DFT results

Calculations on Si-terminated PtSi(011) (axes b < a < c) precovered with 5.1 H per nm² with one more adsorbed H atom (1.58 nm² cell) with optB88-vdW//rev-vdW-DF2 (remark: the same calculation in rev-vdW-DF2 missed its lab check on clean surfaces) yield a formation energy with H2(g) as the reference state of 0.09 eV and a shift in adsorption energy vs. the clean surface (positive if weaker) of 0.73 eV.

Calculations on interstitial F near the a-HfO2/a-InGaZn4O7 interface (0.4 Å into the amorphous InGaZn4O7 from interface 2, bonded to 2 Hf at charge +1, bonded to 1 Hf at charge -1, Fermi level at the VBM of amorphous InGaZn4O7, against F2 molecules) with r²SCAN (remark: one site in one model; includes a wider rearrangement of the stack; the defect moves or rebonds away from this site; not checked against measurements) yield a formation energy of the +1 charge state of -2.42 eV.

Calculations on atomic H adsorbed on Al/Ni-terminated NiAl(110) precovered with 3.2 PF3 per nm² (0.94 nm² cell) with rev-vdW-DF2 (remark: this method missed its lab check on clean surfaces) yield a formation energy with H2(g) as the reference state of -0.31 eV and a shift in adsorption energy vs. the clean surface (positive if weaker) of -0.01 eV.

Calculations on adsorbed cyclo[CH(SiI2)CHCHCHCH] on tetragonal MoSi2(110) with Mo/Si termination with optB88-vdW//rev-vdW-DF2 (remark: the same calculation in rev-vdW-DF2 missed its lab check; some starts fell apart, so it may be short-lived) yield a formation energy with HI(g), SiH4(g), CH4(g) and H2(g) as reference species of 1.16 eV.

With optB88-vdW//rev-vdW-DF2, we obtain for Ru(CH3NC(CH3)NCH2)(Me-amd) adsorbed on Al/Ru-terminated RuAl(110) (Me-amd: N,N'-dimethylacetamidinate) (remark: the same calculation in rev-vdW-DF2 missed its lab check) a ΔEf [Ru(s), CH4(g), NH3(g), H2(g) reference] of 6.64 eV.

Calculations on CCHCHCHCHC adsorbed on the Ir (100) facet with RPBE//rev-vdW-DF2 (remark: the same calculation in rev-vdW-DF2 missed its lab check) yield an E_form using CH4 gas and H2 gas as references of 7.39 eV.

Calculations on interstitial O near the a-ZrO2/a-Al2O3 interface (0.9 Å into the amorphous Al2O3 from interface 1, bonded to 2 Al + 1 Zr at charge +2, bonded to 3 Al at charge -2, Fermi level at the VBM of amorphous ZrO2, against O2 molecules) with HSE (remark: one site in one model; not converged with the cell's size; its depth differs with its charge; not checked against measurements) yield a formation energy of the -2 charge state of 4.68 eV.

With r2SCAN+rVV10//rev-vdW-DF2, we obtain for Al(N(CH3)2)2Cp adsorbed on Al-terminated Ni2Al3(10-11) (remark: the same calculation in rev-vdW-DF2 missed its lab check; an adsorbate's ring lies on the surface, and has nearly left its metal) a formation energy relative to gas-phase Al(N(CH3)2)2Cp of -3.52 eV and a ΔEf [Al(s), CH4(g), NH3(g), H2(g) reference] of 6.93 eV.

Calculations on O interstitial in 3:1:2 (In:Ga:Zn) amorphous In-Ga-Zn oxide (at a site where it rests at charge 0 as a peroxide ion, with O bonded to Zn at 1.93 Å, In at 2.44 Å, and O bonded to In at 2.27 Å, In at 2.31 Å, In at 2.32 Å, Fermi level at the conduction band minimum, against ½O2) with HSE06 (relaxed in HSE06) (remark: a learned potential made the glass; not checked against measurements, and a related check on crystals missed; one site in one model; includes a lasting rearrangement of the glass) yield an energy required to form the defect in charge state -2 of -1.05 eV.

With HSE, we obtain for O-site vacancy in 1:1 In:Sn amorphous oxide (cation atomic ratio) (mean over 3 sites with 1 In + 2 Sn around the O site, Fermi level at the conduction band minimum, against ½O2) (remark: a learned potential made the glass; not checked against measurements; some of its traps are shallow in r2SCAN, and may ionise in a larger cell) an energy required to form the defect in charge state 0 of 3.04 eV.

Calculations on interstitial H in amorphous In-Ga-Sn oxide (In:Ga:Sn = 4:1:1) (mean over 7 sites with 3 In around the hydroxyl's O, Fermi level at the conduction band minimum, against ½H2) with HSE (remark: a learned potential made the glass; not checked against measurements) yield an energy required to form the defect in charge state +1 of -1.22 eV.

With HSE, we obtain for near-interface H interstitial in the o-Hf0.5Zr0.5O2(100)/a-SiO2 stack (1.8 Å into the amorphous SiO2 from interface 1, bonded to 1 O at charge +1, bonded to 1 Si at charge -1, Fermi level at the VBM of orthorhombic Hf0.5Zr0.5O2, against H2 molecules) (remark: one site in one model; the H stays a proton, with its electrons on the stack's own atoms; not checked against measurements) a formation energy of the 0 charge state of 1.67 eV.

With RPBE//rev-vdW-DF2, we obtain for SiH3SiHSiH3 adsorbed on a silicon-terminated NbSi2(10-12) slab precovered with 6.5 bromine atoms per nm² (1.53 nm² cell) (remark: the same calculation in rev-vdW-DF2 missed its lab check on clean surfaces; the surface itself rearranges; the layer rearranges into a higher form than its reference, and a lower one may exist; an adsorbed state may be short-lived) an E_form using SiH4 gas and H2 gas as references of 1.44 eV and a shift in adsorption energy vs. the clean surface (positive if weaker) of 1.99 eV.

With HSE, we obtain for V_Si near the SiO2/Si0.5Ge0.5(001) interface (Si0.5Ge0.5 pseudomorphic to Si) (0.9 Å into the Si0.5Ge0.5 from interface 1, at a site bonded to 1 Ge + 2 O + 1 Si, Fermi level at the VBM of Si0.5Ge0.5, against Si) (remark: one site in one model; the defect moves or rebonds away from this site; not checked against measurements) a formation energy of the -1 charge state of 1.40 eV.

With optB88-vdW//rev-vdW-DF2, we obtain for OOH adsorbed on Rh(111) precovered with 11.9 O per nm² (1.01 nm² cell) (remark: the same calculation in rev-vdW-DF2 missed its lab check on clean surfaces; the layer rearranges into a higher form than its reference, and a lower one may exist; an adsorbed state may be short-lived) an E_form using H2O gas and H2 gas as references of 3.80 eV.

With HISS, we obtain for F interstitial in 1:2:1 (In:Ga:Zn) amorphous In-Ga-Zn oxide (at a site where it rests at charge -1 as a fluoride ion, with F bonded to Ga at 1.87 Å, In at 2.18 Å, Fermi level at the conduction band minimum, against ½F2) (remark: a learned potential made the glass; not checked against measurements; one site in one model; may include the glass's own relaxation; includes a lasting rearrangement of the glass) an energy required to form the defect in charge state -1 of -4.55 eV.

With rev-vdW-DF2, we obtain for CH2CHCH on Ni-terminated δ-Ni2Si(100) (b < a < c setting) with 5.7 SiCl nm⁻² preadsorbed (1.05 nm² cell) (remark: this method missed its lab check on clean surfaces; the layer rearranges into a higher form than its reference, and a lower one may exist) an E_form using CH4 gas and H2 gas as references of 3.13 eV and a shift in adsorption energy vs. the clean surface (positive if weaker) of 0.29 eV.

With HSE06 (relaxed in HSE06), we obtain for O interstitial in 1:4:1 (In:Ga:Zn) amorphous In-Ga-Zn oxide (at a site where it rests at charge 0 as a peroxide ion, with O bonded to Ga at 1.94 Å, In at 2.22 Å, and O bonded to Ga at 1.93 Å, Ga at 2.27 Å, Fermi level at the conduction band minimum, against ½O2) (remark: a learned potential made the glass; not checked against measurements, and a related check on crystals missed; one site in one model) an energy required to form the defect in charge state 0 of 1.24 eV and an energy required to form the defect in charge state -2 of -2.15 eV.

Calculations on SiI2N(CH3)2 adsorbed on Si/Ti-terminated C54-TiSi2(131) (axes a < b < c) with optB88-vdW//rev-vdW-DF2 (remark: the same calculation in rev-vdW-DF2 missed its lab check; an adsorbate has partly split; some starts fell apart, so it may be short-lived) yield a formation energy with gas-phase CH4, NH3, SiH4, HI and H2 molecules as reference of -2.79 eV.

With RPBE//rev-vdW-DF2, we obtain for Ta(CH2)(CH3) adsorbed on N-terminated ε-TaN(10-11) (remark: the same calculation in rev-vdW-DF2 missed its lab check; some starts fell apart, so it may be short-lived) an E_f [reference phases: Ta(s), CH4(g), H2(g)] of 1.67 eV.

Calculations on SiH2 adsorbed on a silicon-terminated Mo3Si(110) slab precovered with 4.4 chlorine atoms per nm² (1.35 nm² cell) with RPBE//rev-vdW-DF2 (remark: the same calculation in rev-vdW-DF2 missed its lab check on clean surfaces) yield an E_form using SiH4 gas and H2 gas as references of -0.75 eV and a shift in adsorption energy vs. the clean surface (positive if weaker) of -0.15 eV.

Calculations on Hf on In's site near the interface of amorphous HfO2 on amorphous In3GaZn2O8 (6.6 Å into the amorphous In3GaZn2O8 from interface 1, at a site bonded to 6 O, Fermi level at the VBM of amorphous In3GaZn2O8, against hcp Hf and tetragonal In) with r²SCAN (remark: one site in one model; not checked against measurements) yield a formation energy of the +1 charge state of -7.18 eV.

With r2SCAN+rVV10//rev-vdW-DF2, we obtain for CH3CH(CH3)O adsorbed on the Pt (111) facet (remark: the same calculation in rev-vdW-DF2 missed its lab check) a reaction energy to form it from the gases CH4, H2O and H2 of 2.16 eV.

With HSE06 (relaxed in HSE06), we obtain for an O vacancy holding one H in amorphous In-Sb oxide (In:Sb = 5:1) (mean over sites, Fermi level at the conduction band minimum, against ½O2 and ½H2) (remark: a learned potential made the glass; not checked against measurements; some of its traps are shallow in r2SCAN, and may ionise in a larger cell) an energy required to form the defect in charge state -1 of 4.19 eV.